## gaseous GaMe3(PH3), name: trimethyl(phosphine)gallium
ωB97X-D3(BJ) results
zero-point energy: 3.649 eV

## gaseous In(vinyl)2⁻, singlet, anion of: divinylindium
ωB97X-D3(BJ) results
zero-point energy: 2.176 eV

## gaseous Co(SiCl3)(CO)3⁺, doublet, cation of: tricarbonyl(trichlorosilyl)cobalt
ωB97X-D3(BJ) results
zero-point energy: 0.849 eV

## gaseous SiHClI, name: chloroiodosilyl radical
ωB97X-D3(BJ) results
zero-point energy: 0.289 eV

## gaseous CoClBr⁺, quintet, cation of: bromochlorocobalt
ωB97X-D3(BJ) results
zero-point energy: 0.051 eV

## gaseous WMe, name: methyltungsten
ωB97X-D3(BJ) results
zero-point energy: 0.928 eV
lowest harmonic wavenumber: 534 cm-1
highest harmonic wavenumber: 3081 cm-1

## gaseous MnO(OH)2⁻, quintet, anion of: dihydroxooxomanganese
ωB97X-D3(BJ) results
zero-point energy: 0.767 eV
lowest harmonic wavenumber: 128 cm-1
highest harmonic wavenumber: 3899 cm-1

## gaseous InMe3(OH2), name: aquatrimethylindium
ωB97X-D3(BJ) results
zero-point energy: 3.532 eV

## gaseous RhO2⁻, singlet, anion of: rhodium dioxide
ωB97X-D3(BJ) results
zero-point energy: 0.129 eV

## gaseous ZnCpCl⁻, doublet, rearranged, anion of: chloro(cyclopentadienyl)zinc
ωB97X-D3(BJ) results
zero-point energy: 2.257 eV

## gaseous PH2I, name: iodophosphine
ωB97X-D3(BJ) results
zero-point energy: 0.496 eV

## gaseous HfBr3, name: hafnium tribromide
ωB97X-D3(BJ) results
zero-point energy: 0.059 eV

## gaseous SiMe2F, name: fluorodimethylsilicon
ωB97X-D3(BJ) results
zero-point energy: 2.074 eV

## gaseous In(OH)3⁺, doublet, cation of: trihydroxoindium
ωB97X-D3(BJ) results
zero-point energy: 1.008 eV
lowest harmonic wavenumber: 80 cm-1
highest harmonic wavenumber: 3853 cm-1

## gaseous AsBr3⁻, doublet, anion of: arsenic tribromide
ωB97X-D3(BJ) results
zero-point energy: 0.049 eV

## gaseous CrO2H(OiPr), name: hydrido(isopropoxo)dioxochromium
ωB97X-D3(BJ) results
zero-point energy: 3.112 eV

## gaseous Ti(NCO)(OMe)3⁺, doublet, cation of: (isocyanato)trimethoxotitanium
ωB97X-D3(BJ) results
zero-point energy: 3.728 eV

## gaseous Ti(NMe2), name: (dimethylamido)titanium
ωB97X-D3(BJ) results
remark: a ground state's spin is unsure
zero-point energy: 2.208 eV

## gaseous WF5(NCO)⁺, doublet, cation of: pentafluoro(isocyanato)tungsten
ωB97X-D3(BJ) results
zero-point energy: 0.670 eV

## gaseous SiCl2I2, name: dichlorodiiodosilane
ωB97X-D3(BJ) results
zero-point energy: 0.161 eV
lowest harmonic wavenumber: 80 cm-1
highest harmonic wavenumber: 615 cm-1

## gaseous Zn(SiH3)2⁺, doublet, cation of: bis(silyl)zinc
ωB97X-D3(BJ) results
zero-point energy: 1.314 eV

## gaseous Si(NMe2)(OEt), name: (dimethylamido)(ethoxo)silicon
ωB97X-D3(BJ) results
zero-point energy: 4.221 eV

## gaseous CF3CH2OCF2CHF2, name: 1,1,2,2-tetrafluoroethyl 2,2,2-trifluoroethyl ether
ωB97X-D3(BJ) results
zero-point energy: 2.295 eV

## gaseous Mo(SiMe3)F5, name: pentafluoro(trimethylsilyl)molybdenum
ωB97X-D3(BJ) results
remark: the neutral has a lower form
zero-point energy: 3.392 eV